Simulation summary

[RPBE//r2SCAN+rVV10] W(110), with half a layer of O in threefold hollows (2×1), reaction Hf(NMe2)4 → Hf(NMe2)3* + NMe2* (dissociative adsorption), 1.13 nm² cell (remark: r2SCAN+rVV10 missed its lab check on barriers; a higher saddle may lie on the way; a lower path may exist; crowded by its periodic images; the saddle covers only a later part of the step): activation barrier (from the start of the path) = 0.06 eV, transition-state energy (relative to the separated reactants) = 1.03 eV, reverse barrier = 0.07 eV, overall barrier (largest rise from any state to a later one) = 1.03 eV